Simulation summary

formula	space group	case	functional	result
Pd4Cu3In	No. 139	-	phonons alone in r2SCAN, at 300 K	electron MFP at 300 K from r²SCAN 39.8 nm
TiTaO4	No. 65	-	r2SCAN+rVV10	volumetric mass density 7.28 g cm⁻³; decomposition energy (negative if stable) 27 meV atom⁻¹; cohesive energy 7.28 eV/atom; electronic density of states at the Fermi level N(E_F) 0.38 per eV per atom
Ba3WO5Cl2	No. 44	-	r2SCAN+rVV10	V/N 20 A^3/atom
ThMn2Al20	Fd-3m	-	r²SCAN	V/N 16 A^3/atom
Ge3(BO3)N3	No. 176	-	r²SCAN	formation energy from the elements -1.1 eV/atom
Rb2PbO2	No. 2	-	G0W0 with spin-orbit coupling	theoretical band gap 3.5 eV
NH3F	No. 166	-	r2SCAN+D3	V/N 8 A^3/atom
CaZn2Al2	I4/mmm	-	PBEsol	formation energy from the elements -0.3 eV/atom
YZrSb	No. 139	-	r²SCAN	volumetric mass density 6.57 g cm⁻³; decomposition energy (negative if stable) 15 meV atom⁻¹; cohesive energy 5.06 eV/atom; electronic density of states at the Fermi level N(E_F) 0.92 per eV per atom
TiSb2O6	No. 146	-	r2SCAN+rVV10	V/N 13 A^3/atom
SrCu2CdCl6	No. 149	-	r2SCAN+D3	volumetric mass density 3.63 g cm⁻³; decomposition energy (negative if stable) 56 meV atom⁻¹
ordered K0.25Na0.75S	No. 164	-	r²SCAN	V/N 24 A^3/atom
Sr4NiHg	No. 216	-	r²SCAN	formation energy from the elements -0.1 eV/atom
CsRbCl2	Fm-3m	-	HSE06	theoretical band gap 6.6 eV
RbOH·H2O	No. 8	-	r²SCAN	magnetic moment 0.0 μ_B/atom
YIrB2	No. 62	-	r²SCAN	magnetic moment 0.0 μ_B/atom
Ba3Al2Si2	Immm	-	phonons alone in r2SCAN, at 300 K	electron MFP at 300 K from r²SCAN 5.2 nm
KLa2CuSeS3	Cmcm	element: K	PBEsol, harmonic	PBEsol rms displacement of K along one axis at 298 K 0.170 Å
RuSbS	P21/c	-	r²SCAN	high-frequency dielectric constant ε_∞ 18.30; frequency of the lowest Γ-point optical mode 109 cm-1; highest zone-centre phonon wavenumber with the longitudinal-optical (LO) correction 411 cm-1; average frequency ω_avg of the polar lattice vibrations 208 cm-1
anti-CdI2-type tantalum hemicarbide	-	-	PBEsol	300 K nanowire resistivity for a square cross section 8 nm on a side 40.7 micro-ohm cm
K3NaBe2F8	No. 164	-	r²SCAN	V/N 14 A^3/atom
AsTeI	P3m1	-	r2SCAN+rVV10	formation energy from the elements -0.1 eV/atom
Li2RuSi3	No. 194	-	r²SCAN	maximum phonon frequency ω_max at the Gamma point (no NAC) 494 cm-1; wavenumber of the softest optical phonon 119 cm-1; root-mean-square vibrational frequency 274 cm-1
Lu2PtI2	No. 166	-	r2SCAN+rVV10	magnetic moment 0.0 μ_B/atom